Formula; Symmetry; Method; Result
orthorhombic ordered GaP0.4Sb0.6; Imm2, no. 44; PET-OMAD-S (machine-learned potential); "shear modulus (Hill average) 33.22 GPa; Young's modulus (Hill average) 83.72 GPa; Poisson's ratio (Hill average) 0.260; Vickers hardness (empirical estimate) 5.016 GPa; longitudinal speed of sound in a polycrystal 4.435 km/s; transverse speed of sound in a polycrystal 2.525 km/s"
triclinic ZnCd3Hg2S6; P1, no. 1; Stillinger-Weber (force field); "shear modulus (Hill average) 31.76 GPa; Young's modulus (Hill average) 81.88 GPa; highest zone-centre vibration of the computed cell 419.9 cm⁻¹; energy of mixing from Cd2HgS3 and Zn2HgS3 in the Cmc21 structure 5.440 meV/atom; Poisson's ratio (Hill average) 0.289; longitudinal speed of sound in a polycrystal 4.321 km/s"
SbP3; R3; LDA; "shear modulus (Hill average) 17.42 GPa; Young's modulus (Hill average) 46.03 GPa; elastic constant C11 73.16 GPa; elastic constant C12 39.18 GPa; elastic constant C13 30.39 GPa; elastic constant C33 50.30 GPa"
hedyphane (Ca2Pb3As3O12Cl); -; MACE-MPA-0 (machine-learned potential); "shear modulus (Hill average) 27.26 GPa; Young's modulus (Hill average) 70.65 GPa; elastic constant C11 88.79 GPa; elastic constant C12 31.58 GPa; elastic constant C13 43.58 GPa; elastic constant C33 110.4 GPa"
Ti2V2ZnAlC2; Imm2; MACE-MPA-0 (machine-learned potential); "shear modulus (Hill average) 81.66 GPa; Young's modulus (Hill average) 208.2 GPa; highest zone-centre vibration of the computed cell 600.2 cm⁻¹; energy of mixing from V4ZnAlC2 and Ti4ZnAlC2 in the P-6m2 structure 15.15 meV/atom; Poisson's ratio (Hill average) 0.275; longitudinal speed of sound in a polycrystal 7.235 km/s"
orthorhombic V2WCr3; Cmmm, no. 65; MACE-MPA-0 (machine-learned potential); "shear modulus (Hill average) 110.3 GPa; Young's modulus (Hill average) 293.9 GPa; Poisson's ratio (Hill average) 0.332; longitudinal speed of sound in a polycrystal 6.848 km/s; transverse speed of sound in a polycrystal 3.434 km/s; elastic Debye temperature 486.8 K"
tetragonal Mn3Pt12Ga; P4/mmm, no. 123; MACE-MPA-0 (machine-learned potential); "shear modulus (Hill average) 81.23 GPa; Young's modulus (Hill average) 217.8 GPa; elastic constant C11 306.1 GPa; elastic constant C12 190.0 GPa; elastic constant C13 189.6 GPa; elastic constant C33 301.3 GPa"
orthorhombic Hg2ZnS3; Cmc21, no. 36; Stillinger-Weber (force field); "shear modulus (Hill average) 22.05 GPa; Young's modulus (Hill average) 59.88 GPa; Poisson's ratio (Hill average) 0.358; longitudinal speed of sound in a polycrystal 3.853 km/s; transverse speed of sound in a polycrystal 1.813 km/s; elastic Debye temperature 212.9 K"